DFT results

Formula	Symmetry	Case	Method	Shortest Ar-Ir distance [Å]	Shortest Ar-Si distance [Å]	Distance of Ar from the nearest ideal Ir site (a vacated one) [Å]	Distance of Ar from the nearest vacated Si site [Å]
iridium monosilicide	Pnma	interstitial Ar, most stable site, Ar next to 4 Ir and 5 Si, host Si/Ir displaced off the lattice sites	r²SCAN	2.48	2.73	1.04	1.4